First-principles data

compound; space group; method; result
Li5MnH8; Cmmm, orthorhombic; r2SCAN meta-GGA; total magnetic moment per atom 0.0 μB/atom
Al2SbO6; P42/mnm, tetragonal; r2SCAN meta-GGA; "μ_0M_s 0.12 T; degree of spin polarisation at the Fermi energy -78 %"
Rb2KTlF4; P2/m, monoclinic; HSE06 hybrid DFT; calculated bandgap 5.2 eV
KZrVF7; Pnna, orthorhombic; r2SCAN+U; total magnetic moment per atom 0.3 μB/atom